| formula | symmetry | functional | average volume per atom [A^3/atom] |
|---|---|---|---|
| Y₄PdAl₁₂ | Im3̄m | DFT-r2SCAN | 19 |